α-cristobalite SiO2(101) with 4.9 single silanols per nm², reaction O-GaEt(OH)* + H2O → O-Ga(OH)2* + C2H6 (co-reactant's ligand exchange; following O-H* + GaEt3 → O-GaEt2* + C2H6 and then O-GaEt2* + H2O → O-GaEt(OH)* + C2H6; the grafted Ga is bonded to one O and one OH of the surface), 1.63 nm² cell by transition-state theory on rev-vdW-DF2//r²SCAN+rVV10 (remark: r2SCAN+rVV10 missed its lab check on barriers; a higher saddle may lie on the way) => lg(r/s⁻¹) per vacant site for reaction from the gas phase at 200 °C and 1 Torr -6.8, lg(r/s⁻¹) per vacant site for reaction from the gas phase at 300 °C and 1 Torr -5.2, lg(r/s⁻¹) per vacant site for reaction from the gas phase at 400 °C and 1 Torr -4.0, log10 of the first-order rate constant in s⁻¹ for barrier crossing from the adsorbed state at 100 °C -9.2, log10 of the first-order rate constant in s⁻¹ for barrier crossing from the adsorbed state at 200 °C -4.4, log10 of the first-order rate constant in s⁻¹ for barrier crossing from the adsorbed state at 300 °C -1.2